DFT results

vacuum-separated ZrO2 (100) slab containing 6 cation planes and constructed from the antipolar orthorhombic structure (space group Pbca), 10.1 x 5.3 x 5.1 Å reference cell for hkl, uncovered surfaces
functional: r2SCAN+rVV10
remark: not checked against measurements
mean cation Bader charge in cation layer 1 (counted from the surface, mean of both faces): 2.59 e
mean cation Bader charge in cation layer 2 (counted from the surface, mean of both faces): 2.67 e
mean cation Bader charge in cation layer 3 (counted from the surface, mean of both faces): 2.68 e

initially bare wurtzite ZnO(10-10), after adsorbing 8.9 HBr per nm², removal of one surface atom as H2O(g), 1.34 nm² cell
functional: HSE06//r2SCAN+rVV10
remark: not checked against measurements; a rebuilt layer, which a real surface needn't reach; an upper bound
removal energy (at the easiest site found, with any ligands taken from the surface): 1.72 eV

decomposition of surface-bound Si2H6 to surface-bound SiH3SiH2 and H on Mo(110) with 5.3 coadsorbed Cl atoms per nm², A = 1.12 nm²
functional: RPBE//rev-vdW-DF2
remark: the top lies below the separated reactants or products
energy of the transition state relative to the gas-phase reactant: -1.20 eV

the second transition state in the aqueous cleavage of the Si-O bond of Si(OH)2F-OSi(OH)3 (a cluster model of SiO2) by H2O2 (keeping its O-O bond), 3 further explicit waters, etchant at 1 mol/L, associative path; at this point: H transfer
functional: B3LYP-D4/C-PCM
Si-O distance (bond to the leaving group): 1.808 Å
magnitude of the imaginary frequency: 517 cm-1

native oxide of Co metal (wurtzite CoO(0001) model, 5.7 bridging OH groups per nm²), reaction HfCl4 → HfCl4* (between the inhibitors) at a full inhibitor layer of aniline (bound by aniline + OH* → C6H6N* + H2O; 3.6 per nm²), 1.40 nm² slab cell, gas phase at 10 Pa
functional: transition-state theory on optB88-vdW//r2SCAN+rVV10
remark: not checked against measurements; a lower path may exist; from a constrained structure, not a true saddle; the top may be a constrained point on the way into the layer; this method nearly closes the oxide's gap; with estimated vibrations
log10 of the rate constant of the reaction from the adsorbed state in s⁻¹ (250 °C): -4.5

P42/nmc tetragonal Hf0.5Zr0.5O2 containing 6.25% germanium on the metal sites, lattice-matched to the polar phase's (001) plane under +1% biaxial strain, own minimum-energy orientation, cation disorder from a single Hf15Zr15Ge2O64 SQS
functional: DFT-PBEsol
remark: not checked against measurements; the tetragonal cell is distorted, and is tetragonal only on average
mean optical permittivity: 5.19

gas-phase abstraction reaction of SiH2(CH3)2 with OH to give SiH2(CH2)(CH3) and H2O
functional: PW6B95-D3(BJ)//ωB97X-D3(BJ)
remark: the same calculation in ωB97M-V missed its lab check on activation energies
activation enthalpy at 298 K (from separated reactants, doublet path): -6.1 kJ/mol

gaseous Te(vinyl)Cl, name: chloro(vinyl)tellurium
functional: ωB97M-V//ωB97X-D3(BJ)
change in the cation's energy on relaxing from the neutral's geometry: -0.05 eV
change in the anion's energy on relaxing from the neutral's geometry: -1.07 eV

bare RuAl(110), Cl atom (bonded to W, and to Ru of the surface; one of 2 alike) of intact adsorbed WCl6, coverage 1.00 per nm²
functional: r2SCAN+rVV10
remark: at best metastable, as a reacted form is lower
bond length Cl-W: 2.38 Å
bond length Cl-Ru (to the surface): 2.40 Å
height above the adsorbate-free surface's top heavy atom: 2.5 Å

H-covered Si(001)-2×1, reaction GeH2(g) + H* → GeH3* (insertion in a surface bond) at a surface Ge atom next to Si, surface supercell of 2.36 nm²
functional: HSE06-D3(BJ)//r2SCAN+rVV10
remark: not checked against measurements
adsorption energy before reaction (negative if bound): -1.13 eV
reaction energy (from the separated reactants to the product): -2.42 eV

third transition state in the aqueous cleavage of the Si-N bond of Si(OH)-NH at a corner of the cage Si4(NH)6, whose other corners bear H (a cluster model of silicon nitride) by water (helped by H3PO4), 3 further explicit waters, etchant at 1 mol/L, associative path; at this point: Si-O forms
functional: B3LYP-D4/C-PCM
Si-N distance (bond to the leaving group): 1.886 Å
magnitude of the imaginary frequency: 70 cm-1
Si-O distance (forming bond): 2.828 Å
angle between the forming bond and the bond to the leaving group: 172 degrees

monoclinic HfO2 (P2_1/c), sulfur on the oxygen site, 1 × 10²⁰ cm⁻³ of neutral defects on threefold O sites, S in a relaxed off-centre position
functional: PBEsol (partly with r2SCAN force constants) + T-matrix and Boltzmann transport
remark: the same calculation in r2SCAN missed its lab check; the host's anharmonic force constants fit less well than usual
mean phonon-defect scattering rate from the force-constant change alone (1.5 THz): 2.2 ns⁻¹
mean phonon-defect scattering rate from the force-constant change alone (2 THz): 9.2 ns⁻¹
mean phonon-defect scattering rate from the force-constant change alone (3 THz): 44 ns⁻¹
mean phonon-defect scattering rate from the force-constant change alone (4 THz): 58 ns⁻¹
mean phonon-defect scattering rate from the force-constant change alone (6 THz): 100 ns⁻¹
mean phonon-defect scattering rate from the force-constant change alone (8 THz): 120 ns⁻¹

gas-phase dissociative electron attachment e⁻ + Zr(OMe)3(SMe) → Zr(OMe)2(SMe)⁻ + OCH3
functional: ωB97M-V//ωB97X-D3(BJ)
remark: not checked against measurements
thermochemical threshold energy at 0 K: 4.48 eV

amorphous Al2O3 surface with an OH density of 7.2 nm⁻², inhibitor layer of (3-aminopropyl)triethoxysilane (bound by APTES + OH* → SiC9H22NO3* + H2O), supercell area of 1.11 nm²
functional: rev-vdW-DF2//r2SCAN+rVV10
remark: r2SCAN+rVV10 missed its lab check on layers' densities and losses; another form of the layer is likelier; one patch of a glass that a learned potential made; some protons have moved; the full layer is unfavourable at 200 °C and 100 Pa; the slab has a lower form
reaction energy per added molecule (from 1.8 to 2.7 per nm²): -0.15 eV
reaction energy per added molecule (from 2.7 to 3.6 per nm²): 1.66 eV

a-SiC:H (42 at.% H, Si40C44H60), reaction Si-C + H2O → Si-OH + H-C of one molecule with one Si-C bond, one typical bond, r(Si–C) = 1.86 Å, CN(attacked Si) = 1 H + 3 C, CN(leaving C) = 4 Si, θ at C = 95°, 104°, 109° relative to the bond
functional: PBE0-D3(BJ) on r2SCAN+rVV10 geometries
remark: not checked against measurements; the glass is a bond-switching model
energy of the molecule beside the bond before it reacts (relative to the free gas and the empty glass): -0.21 eV

InGaZnO4 (amorphous, low density, 5.53 g/cm³), O atom (bonded to 1 Ga and 2 Zn; to 1 Ga and 3 Zn without the defect; 2.88 Å from the defect) at an O vacancy (charge +2; the missing O was bonded to 1 Ga and 3 Zn; nearest metals Ga at 2.3 Å, Zn at 2.6 Å, Zn at 3.1 Å, Zn at 3.5 Å and Ga at 3.6 Å)
functional: DFT (r2SCAN)
remark: such values missed their lab check; a learned potential made the glass
quadrupole coupling C_Q of ¹⁷O: 3.88 MHz
field-gradient asymmetry η: 0.12

gaseous MoO2Cl, partial pressure 10 Pa in 100 Pa of N2
functional: unimolecular rate theory on PBE0-D3(BJ)
remark: the same calculation in ωB97M-V missed its lab check on main-group rates
log10 of an upper bound on the total one-step unimolecular decomposition rate in s⁻¹ (100 °C): -47.7
log10 of an upper bound on the total one-step unimolecular decomposition rate in s⁻¹ (200 °C): -35.0
log10 of an upper bound on the total one-step unimolecular decomposition rate in s⁻¹ (300 °C): -26.7
log10 of an upper bound on the total one-step unimolecular decomposition rate in s⁻¹ (400 °C): -21.0

Al2O3 layer on the (0001) surface of GaN, O atom (bonded to 3 Al at 1.70 to 1.88 Å; 5.0 Å from the defect's centre; 5.1 Å into the amorphous Al2O3 from the interface at the Ga face (0001) of GaN) at an O vacancy (charge 0; 3.6 Å into the amorphous Al2O3 from the interface at the Ga face (0001) of GaN) in a stack
functional: PBEsol ΔSCF on HSE06 geometries
remark: atoms' shifts narrowly missed their lab check; one small model of the interface; the glass has partly ordered
core-level O 1s binding-energy shift (relative to the same atom without the defect): 0.01 eV
initial-state part of the O 1s shift (relative to the same atom without the defect): 0.00 eV
final-state (screening) part of the O 1s shift (relative to the same atom without the defect): 0.01 eV

amorphous SiO2 surface with an OH density of 4.1 nm⁻², reaction O-H* + SiHCl3 → O-SiHCl2* + HCl, supercell area of 1.45 nm²
functional: optB88-vdW//r2SCAN+rVV10
remark: r2SCAN+rVV10 missed its lab check on barriers; one patch of a glass that a learned potential made; the reference surface relaxed to a lower form; the slab has a lower form
transition-state energy (relative to the separated reactants): 0.10 eV

sinoite (Si2ON2), barium on the silicon site, chemical potentials referenced to the elemental phases
functional: r2SCAN with HSE06 band edges
remark: not converged with the cell's size; not checked against measurements
formation energy with Fermi level in mid gap: 5.70 eV
most stable charge with Fermi level in mid gap: -2 e

perovskite CaTiO3 with 2 Y for Ca and 1 Ca vacancy in 8 formula units, lowest arrangement found, stress-free, space group Pm, pseudocubic axes a ≤ b ≤ c, single domain at 0 K and fixed strain
functional: r2SCAN+rVV10 with PBEsol's Born charges and ε∞
remark: this method missed its lab check; the perovskite cell's tilts and polarity may come from its cation order; the cell is polar, so this may be a frozen ferroelectric's response; r2SCAN+rVV10 overestimates undoped CaTiO3's permittivity
permittivity between fields of ±1 MV/cm (along b): 115
polarization induced by 1 MV/cm (along b): 10.12 μC/cm²
energy density stored at 1 MV/cm (along b): 4.42 J/cm³

elementary step *BOC(CH3)(CHC(CH3)(O)) → *acac + *B over Rh(111), acac: acetylacetonate
functional: optB88-vdW//rev-vdW-DF2
remark: not checked against measurements
reaction energy (each species adsorbed separately): 1.00 eV

Yb substituting for Al at the 180° domain wall on (10-10) in wurtzite AlN, IDB* zigzag wall, q = 0, 185 Å² of wall per defect
functional: PBEsol on r2SCAN+rVV10 geometries
remark: not checked against measurements
binding energy to the wall (positive if they attract): 0.071 eV
size of its energy difference between the two domains: 0.000 eV

an adlayer of Me-amd on Al/Rh-terminated RhAl(110), 1.77 nm² cell, Me-amd: N,N'-dimethylacetamidinate
functional: rev-vdW-DF2
remark: not checked against measurements; a forced packing, past saturation
mean formation energy per adsorbate (4.5 per nm², against CH4(g), NH3(g) and H2(g)): 4.27 eV

zinc-blende GaP (F-43m), Co on Ga's site, charge -1, 3 unpaired electrons
functional: hybrid DFT (HSE06)
remark: its small supercell probably lowers the symmetry
distance from Co to P (the 4 nearest P): 2.33 Å
stretching force constant between Co and P (the 4 nearest P): 5.8 eV/Å²

Al(110) surface carrying 1.1 adsorbed fluorine atoms per nm², with no termination before adsorption, removal of one surface atom as AlF(g), cell area 0.90 nm²
functional: r2SCAN+rVV10
remark: not checked against measurements; an upper bound
removal energy (at the easiest site found, with any ligands taken from the surface): 2.39 eV

the (21-33) twin boundary in hcp Ru
functional: RPBE
remark: not checked against measurements
work of separation: 4.04 J/m²

gas-phase dissociative electron attachment e⁻ + Ni(MeCp)H → Ni(MeCp)⁻ + H
functional: B2GP-PLYP-D3(BJ)//ωB97X-D3(BJ)
remark: not checked against measurements; a ground state's spin is unsure
thermochemical threshold energy at 0 K: 1.54 eV

gas-phase dissociation Ta(NtBu)Br3 → Ta(NtBu)Br2 + Br
functional: B2GP-PLYP-D3(BJ)//ωB97X-D3(BJ)
remark: not checked against measurements
bond dissociation energy at 0 K: 4.42 eV

Cu(100)-supported Al4 cluster, most stable three-dimensional or standing geometry
functional: r2SCAN+rVV10
shortest Al-Al distance within the cluster: 2.58 Å
shortest distance to a surface Cu atom: 2.38 Å
net Hirshfeld spin moment on the cluster: 0.0 μB
adhesion energy against the free cluster frozen in this shape (positive if bound): 8.42 eV

Heusler LiPd2Ge (Fm-3m), r2SCAN structure
functional: LAK
remark: the lattice has imaginary phonons at 295 K in one or more functionals
product ρλ of resistivity and mean free path (constant mean free path): 7.81 ×10⁻¹⁶ Ω m²

the reaction cyclo[C(CH2CH3)(SiCl2)CHCHCHCH]* → cyclo[C(CH2CH3)(SiCl)CHCHCHCH]* + Cl* on Si-terminated NiSi2(111)
functional: r2SCAN+rVV10//rev-vdW-DF2
remark: the same calculation in rev-vdW-DF2 missed its lab check
activation barrier from the adsorbed reactant: 0.88 eV